With r²SCAN-D4//ωB97X-D3(BJ), we obtain for the gas-phase dissociative ionization e⁻ + Co(CO)2(NO)(OH2) → Co(CO)2(NO) + H2O⁺ + 2 e⁻ (remark: not checked against measurements) a thermochemical threshold Eth(0 K) of 12.96 eV. Calculations on the process CFClBr(g) + e⁻ → CFCl(g) + Br⁺(g) + 2e⁻ with CCSD(T)//ωB97X-D3(BJ) (remark: not checked against measurements) yield a thermochemical threshold Eth(0 K) of 13.44 eV. With PBE0-D3(BJ)//ωB97X-D3(BJ), we obtain for S⁻ formation from gaseous IrS2 by electron-induced ion-pair dissociation, leaving IrS⁺ (remark: not checked against measurements) a thermochemical threshold Eth(0 K) of 10.76 eV. With ωB97M-V//ωB97X-D3(BJ), we obtain for the gas-phase ion-pair formation e⁻ + TeCl → Te⁺ + Cl⁻ + e⁻ (remark: not checked against measurements) a thermochemical threshold Eth(0 K) of 8.06 eV. Calculations on the gas-phase dissociative ionization e⁻ + Rh(EtCp)(CO)2 → Rh(CO)2 + EtCp⁺ + 2 e⁻ with B2GP-PLYP-D3(BJ)//ωB97X-D3(BJ) (remark: not checked against measurements; a ground state's spin is unsure) yield a thermochemical threshold Eth(0 K) of 11.93 eV. With CCSD(T)//ωB97X-D3(BJ), we obtain for the gas-phase dissociative ionization e⁻ + AlMe2(SMe) → AlMe2 + SMe⁺ + 2 e⁻ (remark: not checked against measurements) a thermochemical threshold Eth(0 K) of 13.19 eV. With ωB97M-V//ωB97X-D3(BJ), we obtain for the gas-phase dissociative ionization e⁻ + TaCl3Br → TaCl3 + Br⁺ + 2 e⁻ (remark: not checked against measurements; includes a large, rough spin-orbit shift; a ground state's spin is unsure; spin-contaminated) a thermochemical threshold Eth(0 K) of 15.23 eV. With r²SCAN-D4//ωB97X-D3(BJ), we obtain for the gas-phase dissociative electron attachment e⁻ + Mg(NEtMe)(OH) → Mg(OH)⁻ + NEtMe (remark: not checked against measurements) a thermochemical threshold Eth(0 K) of 1.64 eV. With PBE0-D3(BJ)//ωB97X-D3(BJ), we obtain for the gas-phase dissociative electron attachment e⁻ + Hf(OMe)2 → Hf(OMe) + OCH3⁻ (remark: not checked against measurements) a thermochemical threshold Eth(0 K) of 3.59 eV. Calculations on the process TaF(g) + e⁻ → Ta(g) + F⁺(g) + 2e⁻ with CCSD(T)//ωB97X-D3(BJ) (remark: not checked against measurements; includes a large, rough spin-orbit shift; spin-contaminated; an atom's spin-orbit lowering may be too small) yield a thermochemical threshold Eth(0 K) of 23.33 eV. With PBE0-D3(BJ)//ωB97X-D3(BJ), we obtain for the gas-phase ion-pair formation e⁻ + GeCl2I2 → GeCl2I⁺ + I⁻ + e⁻ (remark: not checked against measurements) a thermochemical threshold Eth(0 K) of 7.63 eV. Calculations on the gas-phase dissociative electron attachment e⁻ + ScCl2(OEt) → ScCl(OEt) + Cl⁻ with CCSD(T)//ωB97X-D3(BJ) (remark: not checked against measurements) yield a thermochemical threshold Eth(0 K) of 1.79 eV. With ωB97M-V//ωB97X-D3(BJ), we obtain for the ionizing electron–ZnCl2(CO) collision in the gas phase that yields the ZnCl2 cation, a neutral CO fragment and 2 free electrons (remark: not checked against measurements) a thermochemical threshold Eth(0 K) of 11.88 eV. Calculations on the gas-phase ion-pair formation e⁻ + InMe2(NCO) → InMe(NCO)⁺ + CH3⁻ + e⁻ with r²SCAN-D4//ωB97X-D3(BJ) (remark: not checked against measurements) yield a thermochemical threshold Eth(0 K) of 9.57 eV. With PBE0-D3(BJ)//ωB97X-D3(BJ), we obtain for the process ReBr3(g) + e⁻ → ReBr2(g) + Br⁺(g) + 2e⁻ (remark: not checked against measurements) a thermochemical threshold Eth(0 K) of 14.54 eV. Calculations on the process ZnCl(O2CH)(g) + e⁻ → Zn(O2CH)(g) + Cl⁺(g) + 2e⁻ with r²SCAN-D4//ωB97X-D3(BJ) (remark: not checked against measurements) yield a thermochemical threshold Eth(0 K) of 17.38 eV.